Compound & Space group & System & Functional & Result \\
\hline
Cd4Mg2S3Se3 & P3m1 & - & MACE-MPA-0 (machine-learned potential) & bulk elastic modulus 46 GPa \\
trigonal GaInCu$_{2}$O$_{4}$ & P$\bar{3}$m1 & -2.4% (0001) biaxial strain & PBE0 & calculated direct band gap 3.619 eV \\